Calculated properties

Within PBEsol on HSE06 geometries, a Si dangling bond (backed by three C) (charge -1; at the interface; nearest its centre are Si at 0.0 Å, C at 2.0 Å and C at 2.0 Å) in a stack of SiO2 on (1-100) 4H-SiC (remark: atoms' shifts narrowly missed their lab check; one small model of the interface) is found to have a Si 2p ΔBE due to the defect (initial state, single atom, r = 0.0 Å from the defect centre) of -1.52 eV, a defect-induced ΔE_B(C 1s) (initial state, averaged over 3 atoms 2.0 Å from the defect center) of -0.77 eV, an average initial-state Si 2p BE shift due to the defect for the 2 atoms in the lower-valued of 2 groups 3.0 Å from its center of -0.60 eV, a defect-induced Si 2p BE shift without final-state effects (one atom 3.0 Å from the defect center, higher signed value of the 2 site types there) of -0.53 eV, a defect-induced ΔE_B(Si 2p) (initial state, averaged over 3 atoms 3.1 Å from the defect center) of -0.57 eV and a Si 2p ΔBE due to the defect (initial state, single atom, r = 3.2 Å from the defect centre) of -0.61 eV.
The Mg_Si-Sc_Si associate in 4H-silicon carbide (4H polytype, charge +1, spin 2, on the hexagonal site of Si and the quasi-cubic site of Si, about Cs symmetry, nucleus: Mg with 4 C at 2.09 to 2.15 Å, part of the defect, 5.08 Å from the atom with the most spin) was studied in DFT-HSE06 (remark: the ground state is unsure), where its magnesium-25 quadrupole coupling constant eQV_zz/h equals -1.31 MHz, its nuclear quadrupole coupling asymmetry η equals 0.50, its ∫(ρ↑ − ρ↓) dV over the atom's Voronoi cell equals 0.156 electrons, its s contribution to the site's PAW-sphere spin magnetisation equals -0.012 electrons, its local p-channel spin population (PAW-sphere projection) equals 0.059 electrons and its d-orbital spin population in the atom's PAW sphere equals 0.021 electrons.
Within HSE06 on r2SCAN geometries, an O atom (bonded to 1 Ga and 2 Zn; 2.73 Å from the defect) at an O vacancy holding two H (charge +2; as one H on metal and a hydroxyl; the missing O was bonded to 2 In and 1 Ga; nearest metals Ga at 1.8 Å, In at 2.1 Å, In at 2.5 Å, Ga at 2.9 Å and Zn at 3.1 Å) in amorphous InGaZnO_x (In/Ga/Zn molar ratio 2/3/1) (remark: such values missed their lab check; a learned potential made the glass) is found to have a ¹⁷O NMR quadrupolar coupling parameter C_Q of 5.86 MHz.
Within r2SCAN on r2SCAN+rVV10 geometries, an O atom (in C4H13AlNO; bonded to H and Al; accepting an H bond from O) of the adsorbed product of the step O-AlH2(NEtMe2)* + H2O → O-AlH(OH)(NEtMe2)* + H2 (earlier: AlH3(NEtMe2) binds at O-H and loses H as H2) on hydroxylated α-Al2O3(0001), with 15.3 bridging OH per nm² (coverage 0.73 per nm²) (remark: the product may have lower forms) is found to have an O Bader charge (ground state) of -1.42 e, an atoms-in-molecules (AIM) charge on O with the core vacancy present and its charge counted of -0.83 e and a Bader electrons gained by the adsorbate upon core-hole creation (overestimates the charge transfer) of 0.13.
Within LAK + Landauer transport, Ni at the Σ27 (115)[1-10] symmetric tilt grain boundary in fcc Cu (substituting for Cu, 3.01 solute atoms per nm²) (remark: the same calculation in r2SCAN missed its lab check on pure metals' clean boundaries; may depend on the cell's size; the solute hardly binds there; the solute's site lies off the boundary plane; may not be converged; the boundary changed form in its last relaxation) is found to have an added area-specific resistance vs. the undoped boundary of 0.030 fΩ m², a resistance-area product of 0.155 fΩ m², an electron reflection coefficient R (mean) of 14.8 % and a specific Landauer conductance (per unit area) of 0.9597 ×10¹⁵ S/m².
Within ωB97M-V//ωB97X-D3(BJ), gaseous Pt(vtms)(CO) (name: carbonyl(vinyltrimethylsilane)platinum) (remark: not checked against measurements) is found to have an adiabatic ionization potential of 7.79 eV.
a MoSe2 5-layer with stacking sequence AbA/BcB/CaC/BcB/CaC (atomic planes listed from the bottom, A/B/C for anions and a/b/c for cations) was studied in optB86b-vdW (remark: not checked against measurements), where its lattice parameter fixed to that of the isolated monolayer equals 3.291 Å, its dipole potential step (upper vacuum relative to lower vacuum) equals -105.0 mV and its vertical electric polarisation P_2D (upwards taken as positive) equals -0.930 pC/m.
Within HSE06 ΔSCF on r2SCAN geometries, an In atom (with a share of the trapped electrons; neighbours O at 2.13, 2.19, 2.30, 2.35 and 2.58 Å; nearest metal In at 3.20 Å; 2.01 Å from the defect) at an O vacancy (charge 0; the missing O was bonded to 4 In; nearest metals In at 1.8 Å, In at 2.0 Å, In at 2.4 Å, In at 2.7 Å and In at 3.9 Å) in amorphous In-Ga-Zn oxide (In:Ga:Zn = 10:1:1) (remark: not checked against measurements; a learned potential made the glass) is found to have an In 3d XPS binding energy shift vs. the mean over In atoms in the defect-free film of 0.05 eV.
Within rev-vdW-DF2, hydrogen atom adsorbed on Al/Rh-terminated RhAl (110) with a prior H coverage of 7.9 per nm² (lateral cell area: 1.01 nm²) is found to have a total net Bader charge summed over the adsorbate atoms of -0.25 e, an adsorption-induced work function change of -0.04 eV and an ω_max of the adsorbate (harmonic) of 1742 cm⁻¹.
Within DFT-r2SCAN, the Te_As defect in cubic gallium arsenide (in the q = +1 charge state) (remark: such values missed their lab check, which had only other elements; one k-point can split like atoms by about 0.3 eV) is found to have a Ga 2p binding-energy shift from the defect-free crystal in the initial-state approximation (average of 4 atoms 2.7 Å from the defect center) of 0.46 eV.
Within optB88-vdW//rev-vdW-DF2, the reaction RhCl(CO)2* → Rh(CO)2* + Cl* on Si-terminated MnP-type RhSi(011) (axes b < a < c) precovered with 3.8 N(CH3)2 per nm² (lateral cell area: 1.58 nm²) (remark: the same calculation in rev-vdW-DF2 missed its lab check on clean surfaces' barriers; the saddle has no imaginary mode on a rigid slab) is found to have an E_a from the adsorbed reactant of 0.27 eV, an energy of the activated complex relative to the reactant in the gas phase of -3.08 eV and a transition-state destabilisation relative to the clean surface, both energies referenced to the gas (positive = less stable) of 0.29 eV.
diffusion of Zn within the plane of the Σ3 (111)/[1-10] symmetric tilt GB of FCC Rh was studied in DFT-PBEsol (remark: the same calculation in r2SCAN missed its lab check), where its migration barrier of the Zn_Rh–V_Rh complex in the [1-10] direction equals 1.70 eV and its migration barrier of the Zn_Rh–V_Rh complex in the [11-2] direction equals 1.70 eV.
N at the Σ7 (321) symmetric tilt boundary with a [-111] tilt axis in bcc tungsten (interstitial solute, N/A = 2.66 nm⁻²) was studied in PBEsol + Landauer transport (remark: the same calculation in r2SCAN missed its lab check on pure metals' clean boundaries; may not be converged), where its added area-specific resistance vs. the undoped boundary equals 0.21 fΩ m², its resistance-area product equals 1.31 fΩ m², its electron reflection coefficient R (mean) equals 54.5 % and its specific Landauer conductance (per unit area) equals 0.4153 ×10¹⁵ S/m².
An O atom (neighbours Zn at 2.10 Å (which has 4 O), In at 2.19 Å (5 O), Zn at 2.21 Å (5 O), In at 2.30 Å (6 O); 2.35 Å from the defect) at an O vacancy (charge +2; the missing O was bonded to 2 In and 2 Zn; nearest metals Zn at 2.1 Å, In at 2.3 Å, Zn at 2.5 Å, In at 3.0 Å and In at 3.6 Å) in amorphous In-Zn oxide (In:Zn = 1:1) (1 eV broadening, energy scale calibrated to ZnO's measured peak) was studied in LAK with a full core hole on r2SCAN geometries (remark: such values missed their lab check; a learned potential made the glass; includes a lasting rearrangement of the glass), where its oxygen K-edge XAS onset (0.25 Mb cross-section threshold) equals 531.03 eV, its O K-edge XAS centroid (528–548 eV) equals 537.82 eV, its energy of the 1st of 2 peaks in the oxygen K-edge X-ray absorption spectrum equals 532.8 eV and its E_peak (O K-edge XAS, 2nd of 2 peaks) equals 539.3 eV.
interstitial H near the interface of amorphous Al2O3 on monolayer MoS2 (0.1 Å into the monolayer MoS2 from interface 2, bonded to 1 O at charge +1, bonded to 1 Al at charge -1, Fermi level at the VBM of monolayer MoS2, against H2 molecules) was studied in HISS (remark: one site in one model; includes a wider rearrangement of the stack; not converged with the cell's size; not checked against measurements), where its formation energy of the defect with charge q = 0 equals 0.35 eV.
Within r2SCAN+rVV10 on rev-vdW-DF2 geometries, an ordered monolayer of the phosphonic acid C12H24F3O3P (R-PO(OH)2 → RPO3H* + H*, R = 12,12,12-trifluorododecyl, H* on a surface anion) on pristine (10-10) face of AlN (molecular coverage 3.24 nm⁻², 1 per periodic cell) (remark: this kind of calculation missed its lab check; such changes were mostly too negative; protons moved, so the layer isn't quite the equation's product) is found to have a work function shift relative to the uncoated surface, from the vacuum potential step in the absence of band bending of 1.63 eV.
The La_Hf-Ta_Hf associate in o-hafnium oxide (Pca21) (charge -1, spin 1/2, about C1 symmetry, nucleus: Hf with 7 O at 2.03 to 2.27 Å, 3.43 Å from the atom with the most spin) was studied in r2SCAN on HSE06 geometries (remark: the electron may be partly the host's own), where its ∫(ρ↑ − ρ↓) dV over the atom's Voronoi cell equals 0.002 electrons.
α-PbO2-type TiO2 with 1 Bi for Ti and 1 F for O in 16 formula units (lowest arrangement found, stress-free) was studied in DFT-PBEsol (remark: the same calculation in r2SCAN+rVV10 missed its lab check; the rutile cell can't hold a distortion that may lower it; these methods wrongly put other TiO2 phases below rutile; the α-PbO2-type cell's phonons weren't tested), where its energy difference ΔE relative to the rutile structure equals -27.4 meV per formula unit.
An O atom (bonded to 2 Ga and 1 Zn; to 3 Ga and 1 Zn without the defect; 2.84 Å from the defect) at interstitial H (charge -1; as a hydroxyl; nearest metals Ga at 2.5 Å, Zn at 2.6 Å, Zn at 2.7 Å, Ga at 2.7 Å and Ga at 3.6 Å) in a-GaZnO (Ga:Zn = 1:1) was studied in HSE06 on r2SCAN geometries (remark: such values missed their lab check; a learned potential made the glass; metals trap two of the electrons; includes a lasting rearrangement of the glass), where its ¹⁷O NMR quadrupolar coupling parameter C_Q equals 5.10 MHz.
Within DFT-r2SCAN, lithium fluoride (LiF) (Fm-3m) (under [111] uniaxial tensile stress) is found to have a small-strain Young's modulus of 164 GPa.
Within DFT-PBEsol, antisite mixing between the sublattices of Al3 Ni2 (P-3m1) (long-range order parameter S = 0.50, with 1 fully ordered and 0 fully disordered) (remark: the lattice partly rebuilt itself on relaxing; not fully relaxed) is found to have an RMS atomic displacement from lattice sites of 0.63 Å and an ε_max, largest principal strain against the volume-matched perfect crystal, in any cell, ±2 pp of 0.5 %.
An ordered substitutional alloy with Os occupying 1/16 of the Mo sites in molybdenum (Mo) (Im-3m) (uncharged Mo15Os ordered cell, symmetry Pm-3m, pulled along [100] under uniaxial stress) was studied in RPBE, where its tensile Cauchy stress σ at a strain of 1% equals 3.33 GPa, its tensile Cauchy stress σ at a strain of 2.5% equals 8.08 GPa, its tensile Cauchy stress σ at a strain of 5% equals 15.0 GPa, its tensile Cauchy stress σ at a strain of 7.5% equals 20.1 GPa, its tensile Cauchy stress σ at a strain of 10% equals 23.3 GPa and its tensile Cauchy stress σ at a strain of 11.2% equals 24.0 GPa.
Within r2SCAN+rVV10, the band of the bend of OH bonded to Si (one mode per cell) at the reacting site after the step O-SiH3* + H2O → O-SiH2(OH)* + H2 (earlier: SiH3(NiPr2) binds at O-H and loses NiPr2 as HNiPr2) on amorphous InGaZnO4 with a surface OH density of 6.9 nm⁻² (A_cell = 1.2 nm²) (remark: not checked against measurements; one small patch, and a learned potential made the glass; the product may have lower forms) is found to have an infrared intensity per cell for polarization perpendicular to the surface of 4.1 km/mol.
The reaction Zn-O-H* + ZnEt2 → Zn-O-ZnEt* + C2H6 (next cycle's ligand exchange; following O-H* + ZnMe2 → O-ZnMe* + CH4 and then O-ZnMe* + H2O → O-Zn(OH)* + CH4; the grafted Zn is bonded to one O and one OH of the surface) on α-cristobalite SiO2(101) with 4.9 single silanols per nm² (1.63 nm² cell) was studied in r2SCAN+rVV10 (remark: the reference surface relaxed to a lower form; charges from the smooth valence density), where its Bader atomic charge on the reacting O centre at the saddle point equals -1.21 e, its Bader atomic charge on the reacting H centre at the saddle point equals 0.43 e, its Bader atomic charge on the reacting Zn centre at the saddle point equals 0.94 e and its Bader atomic charge on the reacting C centre at the saddle point equals -0.37 e.